DFT results

| Formula | Space group | Case | Theory | Result |
|---|---|---|---|---|
| Rb2Li2GeO4 | P-1 | (010) facet, O termination above Rb | r2SCAN | surface energy σ 0.50 J/m^2 |
| 3C-SiC | - | B replacing C complexed with H at an interstitial site (B_C–H_i) | HSE06 | net spin moment at charge +1 1 μ_B; net spin moment at charge 0 0 μ_B |
| orthorhombic Ba2SiO4 | Pnma | (001) surface, ending in Ba over 2 O, from the bulk band edges | r2SCAN | E_vac − E_CBM -1.08 eV |
| Mn4CoAl5 | P4/mmm | (105) facet, Mn4CoAl5 termination above Mn4CoAl5 | r2SCAN | local moment on the manganese atoms nearest the surface 3.70 μ_B; local moment on the cobalt atoms nearest the surface 1.02 μ_B |